Calculated properties

Compound	Case	Theory	Remark	Result
the reaction H2* → 2 H* on Al-terminated Al3Ta(110) precovered with 17.2 Al per nm²	1.4 nm² cell	rev-vdW-DF2	this method missed its lab check on clean surfaces' barriers; a stray imaginary mode, so a lower structure may lie near	transition-state energy relative to the adsorbed reactant 1.14 eV
H-containing amorphous SiOCN (11 at.% H, simulated as Si₄₀O₄₀N₁₈C₁₀H₁₄)	reaction Si-C + H2S → Si-SH + H-C of one molecule with one Si-C bond, minimum over the sampled bonds of this type	PBE0-D3(BJ) on r²SCAN+rVV10 geometries	the same calculation in r2SCAN+rVV10 missed its lab check on reaction energies; the glass is a bond-switching model; includes a lasting rearrangement of the glass	energy of reaction from the separated gas molecule and glass, negative when energetically favored -2.70 eV
hydroxylated α-Al2O3(0001), with 15.3 bridging OH per nm²	V atom (in C6H14O3V; bonded to 3 O, and to O of the surface) of the adsorbed product of the step O-H* + VO(OiPr)3 → O-VO(OiPr)2* + iPrOH, coverage 0.73 per nm²	r²SCAN ΔSCF on r²SCAN+rVV10 geometries	not checked against measurements; the product may have lower forms; less sure for a transition metal in a compound	initial-state part of the V 2p3/2 shift (relative to V bonded to 4 O in gaseous VO(OiPr)3) -0.03 eV
dissociation of adsorbed AlH(CH₃)₂ into adsorbed Al(CH₃)₂ and H on the Cl-covered, Al-terminated RuAl(100) surface (5.6 Cl nm⁻²)	cell cross-section 1.07 nm^2	RPBE//rev-vdW-DF2	this method puts whole depositions too far uphill; the search may have missed a lower arrangement of the layer	reaction energy with each species adsorbed separately -0.13 eV
CH₂ adsorbed on the Rh(111) surface precovered with 3.0 × 10^14 CH₂CHCH₂/cm²	cell cross-section 1.01 nm^2	r²SCAN+rVV10//rev-vdW-DF2	the same calculation in rev-vdW-DF2 missed its lab check on clean surfaces; the slab's lower magnetic state isn't used	ΔEf [CH₄(g)/H₂(g) reference] 0.74 eV; adsorption energy penalty vs. the clean surface (positive = weaker binding) 0.12 eV
F on O's site in amorphous InGaZnO4 (cooled at 3 K/ps)	at an O site originally bonded to Zn at 2.02 Å, In at 2.07 Å, Zn at 2.10 Å, In at 2.12 Å	HSE06	a learned potential made the glass; not checked against measurements; one site in one model; one of its charges may have a lower form; the ion has left its site, so it's more like an interstitial near a neutral vacancy; includes a lasting rearrangement of the glass	(-/+) defect level below the bottom of the conduction band -0.80 eV
bare Ir(111)	band of the symmetric Ir-O stretch of OH bonded to two Ir (one mode per cell) at the reacting site before the step OH* → O* + H* (earlier: OH is adsorbed alone), 1.0 nm² cell	r²SCAN+rVV10	such values missed their lab check in r2SCAN+rVV10	harmonic frequency 439 1/cm; harmonic wavenumber ν̃ of the deuterated analogue (D instead of H) 429 1/cm
non-crystalline In-Ga oxide of metal composition In:Ga = 2:1	In atom (bonded to 4 O; 2.97 Å from the defect) at an O vacancy (charge +2; the missing O was bonded to 4 In; nearest metals In at 2.3 Å, In at 2.4 Å, In at 2.5 Å, In at 2.8 Å and In at 3.0 Å)	LAK on r²SCAN geometries	such values missed their lab check, which had only other elements; a learned potential made the glass	¹¹⁵In quadrupole coupling C_Q (eQV_zz/h) 242 MHz